First-principles data

Calculations on GeC (space group P6₃/mmc) with r2SCAN+rVV10 yield a V/N of 16.2 A^3/atom. Calculations on LaNi2Ge2 (space group I4/mmm) with WC yield a V/N of 17.0 A^3/atom. With r2SCAN+D3(BJ)-ATM, we obtain for TaIrO₄ (space group P2₁/c) (at 5 GPa) a V/N of 10.1 A^3/atom. Calculations on HfZrN2 (space group Amm2) with DFT-PBEsol yield a V/N of 11.6 A^3/atom.